First-principles data

DFT-r2SCAN run on FeCoAlB glass (atomic ratio Fe:Co:Al:B = 39:31:10:20) (remark: a learned potential made the glass) finished: mass density = 7.17 g/cc
DFT-r2SCAN run on Hf–Si–Zr–O glass (13 at.% Hf, 12.7 at.% Si, 7.7 at.% Zr and 66.7 at.% O) (remark: a learned potential made the glass) finished: dielectric constant κ (static) = 11.939